crystal & symmetry & theory & theoretical band gap including spin-orbit coupling [eV] \\
\hline
LaRhPt2Ga4 & R-3m, rhombohedral & DFT (r2SCAN) & 0.00 \\
Y2IrIn8 & P4/mmm, tetragonal & DFT (r2SCAN) & 0.00 \\
CaAu2Bi & Amm2, orthorhombic & DFT (r2SCAN) & 0.00 \\
FrNbTe3 & P6_3mc, hexagonal & hybrid DFT (HSE06) & 0.00 \\
PaCu4Al2 & I4/mmm, tetragonal & DFT (r2SCAN) & 0.00 \\
HfZnIn2 & P4/mmm, tetragonal & DFT (r2SCAN) & 0.00 \\
HfTiNb14 & Cmmm & DFT (r2SCAN) & 0.00 \\
Y6Pt2Se3S & C2/m, monoclinic & hybrid DFT (HSE06) & 0.00 \\